Calculated properties

According to r2SCAN+D3(BJ), BeAuVO4 [No. 82] has a formation energy per atom of -1.92 eV per atom.
According to DFT (r2SCAN), delafossite AgAlO2 [No. 166] has a lowest zone-center optical phonon frequency (negative if imaginary) of 95.74 cm^-1, a one-third of the trace of the high-frequency dielectric tensor of 5.312, a long-wavelength refractive index n_∞ averaged over polarisation directions of 2.305 and a birefringence Δn (n_e − n_o) of -0.100.
At the DFT (r2SCAN) level, Ba4PoTe3 [No. 221] shows a harmonic mean of the directional hole effective masses of 0.402 m0, a maximum zone-centre phonon frequency ω_max of the modelled cell of 96.89 cm^-1 and a ΔE_mix vs. Fm-3m BaPo and Fm-3m BaTe of 2.934 meV/atom.
According to DFT (LDA), HgAlSbTe [No. 160] has a harmonic mean of the directional hole effective masses of 0.091 m0.